Computed values

Task: estimate the hybrid DFT (HSE06) result for C in place of Si close to the boundary between the SiO2 film and the 4H-SiC(1-100) substrate (0.3 Å into the 4H-SiC from interface 2, at a site bonded to 3 C + 1 O, Fermi level at the VBM of 4H-SiC, against graphite and Si) (remark: one site in one model; includes a wider rearrangement of the stack; not checked against measurements).
Answer: E_f (q = +2) 4.07 eV

Task: estimate the RPBE//rev-vdW-DF2 result for adsorbed CCCH2CH2CH(O)CO on Ir(100) (remark: the same calculation in rev-vdW-DF2 missed its lab check).
Answer: formation energy referenced to gas-phase CH4, H2O and H2 8.26 eV